Calculated properties

Ag4SnSb (P4mm) by PET-MAD-S 1.6 (machine-learned potential) -> volume 21 Å³ per atom
RbKAgTiOF5 (Imm2) by SCAN (remark: doubtful: it includes the strain energy of another functional's geometry) -> formation energy from the elements -2.9 eV/atom